* amorphous InGaZnO4 generated with a cooling rate of 3 K/ps, O atom (bonded to 1 In, 1 Ga and 1 Zn; 3.39 Å from the defect) at interstitial H (charge +1; as a hydroxyl; nearest metals Ga at 2.3 Å, In at 2.5 Å, In at 2.8 Å, In at 3.1 Å and Zn at 3.2 Å): r²SCAN (remark: not checked against measurements; a learned potential made the glass; without the cell's charged background, about 0.2 eV higher per unit of positive charge; with the core hole its sign may differ) O 1s BE shift (initial state only) vs. mean O BE of the defect-free film -0.49 eV, O 1s BE shift (initial state only, same atom, defective minus pristine) 0.07 eV